DFT results

When CsKSnCl6 in F-43m, No. 216 (uniaxial strain ε = -2.4% along [001]) is calculated with PBE, the energy relative to the unstrained cell is 0.581 meV/atom and the uniaxial stress, positive in tension is -0.236 GPa.
When Zr3GeO8 in I-42m, No. 121 (+2.4% biaxial (001) strain at constant perpendicular cell length) is calculated with PBEsol (remark: doubtful), the energy relative to the unstrained cell is 20.44 meV/atom.
We ran PET-OMat-S (machine-learned potential) on rock salt NaF in Fm-3m, No. 225 (+0.75% biaxial strain parallel to (111)) and found that its energy relative to the unstrained cell is 0.382 meV/atom and its mean in-plane stress, positive in tension is 0.642 GPa.
When ordered W0.5Mo0.5N in P3m1, No. 156 (+2% biaxial (0001) strain at constant perpendicular cell length) is calculated with SevenNet-0 (machine-learned potential), the energy relative to the unstrained cell is 18.89 meV/atom and the mean in-plane stress, positive in tension is 13.89 GPa.